Computed values

At the PBEsol level, orthorhombic InN4Sc2Y (Pmmm) (remark: without LO-TO splitting) shows a maximum zone-center phonon frequency (no LO-TO splitting) of 606 cm^-1.
According to LAK, antiperovskite Mg3NAs (Pm-3m) (at 5 GPa) has a volume per atom of 14.1 Å^3/atom.
According to DD-r2SCANH, rhombohedral N2SiZn (R-3m) (+1.5% [0001] uniaxial strain, lateral dimensions fixed) has a computed direct gap Eg,dir of 4.535 eV.
At the r2SCAN level, hexagonal CaKSb (P63/mmc) shows a CBM effective mass of 0.44 m0.
According to PBEsol, tetragonal AuHf (P4/nmm) has a bulk modulus B of 159 GPa.
According to PBEsol, rhombohedral CsI6LaTl2 (R3) has a minimum optical phonon frequency ω_min at the Γ point (imaginary modes negative) of 20.31 cm^-1, an average high-frequency dielectric constant of 4.219 and a directionally averaged long-wavelength refractive index of 2.054.
At the r2SCAN level, tetragonal B2CLaPd2 (I4/mmm) shows a volume per atom of 13.5 Å^3/atom.
According to PET-OMAD-S (machine-learned potential), Nb6RhAu (Pm-3) has a polycrystalline transverse sound velocity of 2.541 km s⁻¹ and a Debye temperature from elastic constants of 330.1 K.
According to HSE06, cubic Al3CdN (Pm-3m) (using the CdSc3N cell parameters) has an average DOS within approximately ±0.2 eV of the Fermi level of 0.426 states/eV per atom.
According to SevenNet-0 (machine-learned potential), orthorhombic Ir2Nb3Zr3 (Pmm2) has a volume per atom of 18.5 Å^3/atom.
According to HSE06, tetragonal ordered Ta0.5Nb0.5Co2Al3 (I4/mmm) has a ΔEf of -0.40 eV/atom.
According to LDA, Mg2SnGeN4 (Pmn21) (-1.5% uniaxial strain along [100], other dimensions held) has a computed band gap Eg of 1.56 eV.
At the r2SCAN level, orthorhombic AlHfSi (Fdd2) shows a density of 7.519 g/cm³, an average nearest-neighbor distance of 2.721 Å, an a of 5.163 Å, a cell parameter along the b axis of 9.204 Å, a unit-cell edge length c of 8.683 Å and an average Hf-site bond length (10 nearest neighbors) of 2.862 Å.
At the CHGNet 0.3.0+D3(BJ) (machine-learned potential) level, trigonal SeZn (P3m1) shows a minimum optical phonon frequency ω_min at the Γ point (imaginary modes negative) of 15.09 cm^-1.
At the HSE06 level, monoclinic Hf2MoN4Ti (P2/m) shows a computed band gap Eg of 0.00 eV.
At the LDA level, cubic ordered Zn0.25Cd0.75S (Pm-3m) (remark: doubtful) shows an average DOS within approximately ±0.4 eV of the Fermi level of 0.227 states/eV per atom.
Experiment gives unstrained SZn (β, F-43m) a band gap of 3.6 eV (0 K). According to HSE06, zinc blende SZn (F-43m) (-1% biaxial strain parallel to (111)) has a computed direct gap Eg,dir of 3.419 eV.
At the RPA@r2SCAN level, hexagonal AlB4Mo (P6/mmm) shows a ΔEf of -0.17 eV/atom.
At the r2SCAN level, monoclinic AlGa3In2NP5 (Cm) shows a density of 4.336 g/cm³, an average nearest-neighbor distance of 2.256 Å, an a of 19.93 Å, a cell parameter along the b axis of 3.861 Å, a unit-cell edge length c of 6.683 Å and a conventional unit-cell parameter β of 109.0 degrees.
According to PBEsol, rhombohedral Ag2Au3Ca (R3m) has a bulk modulus B of 109 GPa.
At the r2SCAN level, monoclinic ordered Mo0.75W0.25O3 (Cm) (-2.4% biaxial strain parallel to (001)) shows a minimum optical phonon frequency ω_min at the Γ point (imaginary modes negative) of -118.3 cm^-1.
At the WC level, Heusler Au2InZr (Fm-3m) (remark: doubtful) shows a mean Fermi velocity ⟨vF⟩ of 7.053 10⁵ m/s.
According to MACE-MPA-0+D3(BJ) (machine-learned potential), cubic CsLiO4Se (F-43m) (remark: without LO-TO splitting) has a maximum zone-center phonon frequency (no LO-TO splitting) of 854 cm^-1.
According to r2SCAN, tetragonal InLaY2 (P4/mmm) (remark: without LO-TO splitting) has a maximum zone-center phonon frequency (no LO-TO splitting) of 139 cm^-1.
According to r2SCAN+SOC, tetragonal C4CaHgN4S4 (I-4) has a volume per atom of 20.2 Å^3/atom.
At the r2SCAN+SOC level, orthorhombic Mo3NbW (Cmcm) (remark: doubtful: it includes the strain energy of another functional's geometry) shows an energy relative to the composition-weighted average of W2Mo3 and Nb2Mo3 in their I4/mmm forms of -16.44 meV per atom.
According to LDA, InTaO4 (Cmmm) has a computed direct gap Eg,dir of 2.415 eV.
When unstrained Hf (P63/mmc) is measured, the density is 13.28 g/cm³ (298 K, from structural data). When unstrained Hf (hcp, P63/mmc) is measured, a = 3.2, c = 5.08 Å (298 K). According to r2SCAN, hcp Hf (+0.5% biaxial strain parallel to (10-10)) has a unit-cell edge length c of 5.065 Å, a density of 13.19 g/cm³, an average nearest-neighbor distance of 3.134 Å, a shortest Hf–X distance (X in the first shell) of 3.134 Å, a largest Hf–ligand distance in the first coordination shell of 3.215 Å and a lattice strain perpendicular to the (10-10) planes of -0.360 %.
At the HSE12s level, AlB2-type B2Sc shows a minimum optical phonon frequency ω_min at the Γ point (imaginary modes negative) of 431.7 cm^-1.
At the PBEsol level, orthorhombic ordered CaHf1.5Zr0.5Ir2 (C222) shows a computed band gap Eg of 0.00 eV.
At the MACE-MPA-0 (machine-learned potential) level, orthorhombic MoSi2Ti3 (Fmm2) shows a bulk modulus B of 187 GPa.
At the PET-OMAD-S (machine-learned potential) level, trigonal AsHSrZn (P3m1) shows a volume per atom of 18.0 Å^3/atom.